Calculated properties

## GaF3 in amorphous form, reaction Ga* + 3 F* + 2 C2H6(g) → Ga vacancy + GaF(C2H5)2(g) + 2 HF(g) at a top Ga atom (originally bonded to 5 F), 1.39 nm² cell
r2SCAN+rVV10 results
remark: this method missed its lab check on which materials etch; one site of one small amorphous model
overall reaction energy, normalized per atom removed: 4.86 eV